Calculated properties

The band of the O-H stretch of weakly hydrogen-bonded OH bonded to Si (the higher in wavenumber of 2 such; 2 modes per cell) at the reacting site before the step O-H* + SiMe3(OEt) → O-SiMe2(OEt)* + CH4 on hydroxylated (101) face of α-cristobalite SiO₂ with 4.9 OH nm⁻² present as single silanols (cell covering 1.6 square nanometres) was studied in rev-vdW-DF2 (remark: such values missed their lab check in r2SCAN+rVV10), where its intensity-weighted band centre (harmonic) equals 3623 cm-1.
Within GGA-PBEsol, the band of the symmetric N-H stretch of NH2 bonded to Si (one mode per cell) at the reacting site after the step N-H* + Hf(NMe2)4 → N-Hf(NMe2)3* + HNMe2 on β-Si₃N₄(101̄0) with 4.5 NH₂/nm² and 4.5 NH/nm² (cell covering 1.3 square nanometres) (remark: such values missed their lab check in r2SCAN+rVV10; the product may have lower forms) is found to have a ν̃_harm of 3418 cm-1.
C on Al's site next to Zn on Al's site in alpha-Al2O3 in R-3c (charge +1, C1 symmetry, local vibrational mode: the 3rd highest of 3, mostly of atoms other than the defect's C) was studied in RPBE at r2SCAN's lattice (remark: its lab check passed, but had no case like this), where its ν_harm equals 1031 cm-1.
The band of the scissor of SnH2 bonded to Ge (one mode per cell) at the reacting site after the step SnH4(g) → SnH3* + H* (at neighbouring atoms of two dimers in one row (bare Si and bare Ge)) on bare Si(001)-2×1 (cell covering 2.4 square nanometres) was studied in GGA-PBEsol (remark: the product may have lower forms), where its ν̃_harm equals 647 cm-1.
Within GGA-PBEsol, the band of the O-H stretch of hydrogen-bonded OH bonded to In and Zn (one mode per cell) at the reacting site before the step O-H* + O-SiH2(NHtBu)* → (O)2SiH2* + tBuNH2 (earlier: SiH2(NHtBu)2 binds at O-H and loses NHtBu as tBuNH2) on amorphous InGaZnO4 with 6.9 OH per nm² (1.2 nm² cell) (remark: such values missed their lab check in r2SCAN+rVV10; one small patch, and a learned potential made the glass) is found to have a ν̃_harm of 3433 cm-1.
Within rev-vdW-DF2, the band of the antisymmetric Ru-O stretch of O bonded to four Ru (the lower in wavenumber of 2 such; one mode per cell) at the reacting site after the step RuCp2 → Ru(C5H5)* + C5H5* on (2×2)-O/Ru(0001), 0.25 ML in hcp hollow sites (cell covering 1.0 square nanometres) (remark: such values missed their lab check in r2SCAN+rVV10; another conformer than in r2SCAN+rVV10; the product may have lower forms) is found to have a ν̃_harm of 399 cm-1.